formula  space group  case  method  remark  result
TlF₃ (thallic fluoride)  Pnma  free holes  HSE06 + spin-orbit coupling  The holes are so heavy that they may hop rather than move in bands, which the calculation assumes  300 K Seebeck coefficient when doped to 1e+18 carriers per cubic centimeter 863 uV/K; 300 K Seebeck coefficient when doped to 1e+19 carriers per cubic centimeter 665 uV/K; 300 K Seebeck coefficient when doped to 1e+20 carriers per cubic centimeter 466 uV/K; 300 K Seebeck coefficient when doped to 1e+21 carriers per cubic centimeter 269 uV/K
ErIr₃B₂  P6/mmm  negative charge carriers (e⁻)  HSE06 hybrid DFT  -  300 K Seebeck coefficient when doped to 1e+18 carriers per cubic centimeter -4 uV/K; 300 K Seebeck coefficient when doped to 1e+19 carriers per cubic centimeter -4 uV/K; 300 K Seebeck coefficient when doped to 1e+20 carriers per cubic centimeter -4 uV/K; 300 K Seebeck coefficient when doped to 1e+21 carriers per cubic centimeter -4 uV/K
TlBa₂(OH)₇  C2/c  free holes  r²SCAN + spin-orbit coupling  The holes are so heavy that they may hop rather than move in bands, which the calculation assumes  300 K Seebeck coefficient when doped to 1e+21 carriers per cubic centimeter 130 uV/K
In₄Se₃ (tetraindium triselenide)  Pnnm  free holes  r²SCAN + spin-orbit coupling  The undoped crystal's own electrons and holes change the coefficient by 10 μV/K or more up to 10¹⁸ per cm³ at 600 K and up to 10¹⁹ at 900 K, and the second set's often at heavier doping and lower temperature too. Those values, of which some even have their sign reversed, hang on the gap, and on giving electrons and holes the same relaxation time. r2SCAN usually makes a gap too narrow. HSE06 gives these bands a gap of 0.59 eV  300 K Seebeck coefficient when doped to 1e+21 carriers per cubic centimeter 11 uV/K